With r²SCAN, we obtain for Ti₄CaN₆ [Cmcm] an electronic dielectric constant of 13.2, an ε_ion of 69.3, a refr. index of 3.64, a n_max − n_min of 0.548, an optical reflectivity at photon energies below Eg of 0.323 and an electronic contribution to the polarizability of 22.4 Å³ per formula unit.